Calculated properties

Formula; Symmetry; System; Method; Computed band gap [eV]; lab value
GeSiO4; Cmmm, no. 65; +2.4% biaxial strain in the (001) plane, other dimensions held; GLLB-SC; 4.79; -
orthorhombic magnesium silicon nitride; Pna21, no. 33; +2.4% shear strain between [001] and [010]; PBEsol; 4.00; unstrained MgSiN2 (Pna21): band gap = 5.6 eV (X-ray emission and absorption)